Calculated properties

Sc2InAlN4 [Pmmm, no. 47], +1.5% biaxial strain in the (001) plane, other dimensions held by r2SCAN0 -> theoretical smallest direct gap 3.019 eV
YSc2In3N6 [C2/m, no. 12], +1% biaxial strain in the (010) plane by DFT (PBE) -> theoretical smallest direct gap 2.038 eV
AgCuCl2 [R3m], at 3 GPa by AM05 -> theoretical smallest direct gap 0.492 eV
ordered CdSe0.375Te0.625 [Pm, no. 6], -3.6% uniaxial strain along [010], other dimensions held by mBJ -> theoretical smallest direct gap 1.331 eV